Computed values

Compound  Symmetry  Case  Theory  Result
PdAu2F5  #12  -1% [100] uniaxial strain  rev-vdW-DF2  strain energy E_s 0.436 meV atom⁻¹; tension-positive uniaxial stress -1.000 GPa
In3AlN3As  #6  -2.4% isotropic strain within the (100) plane  PET-OMat-S+D3(BJ) (machine-learned potential)  strain energy E_s 14.14 meV atom⁻¹; avg. in-plane stress (+ = tension) -5.609 GPa